First-principles data

aqueous [OsO4(H2O)], trigonal bipyramidal, singlet
functional: B3LYP-D4/C-PCM with 12 explicit outer waters
remark: a relaxation didn't converge
mean bond length from Os to oxo: 1.710 Å
mean bond length from Os to water: 2.496 Å
number of hydrogen bonds donated to the outer waters: 2
number of hydrogen bonds accepted from the outer waters: 1